formula  space group  system  method  calculated electronic band gap [eV]
PdScLiGe  F-43m, #216  (110) surface, 4.4 Å film  DFT-HSE06  0.00
HgCd2Se2Te  Imm2, #44  (100) surface, 11.0 Å film  DFT-PBEsol  0.74
AlGaBSb3  Imm2, #44  -  DFT-PBEsol  0.00
Ni5ZrB2  Immm, #71  (100) surface, 6.7 Å film  HSE03  0.00